DFT (LDA) gives KGaSnS₄ (potassium gallium tin sulfide) [I4̄] (under biaxial strain of +1.5% in the (001) plane, other dimensions fixed) a computed lowest direct bandgap of 2.330 eV. Experimentally, unstrained KGaSnS4 (cubic, Pa-3) has a band gap of 2.1 eV.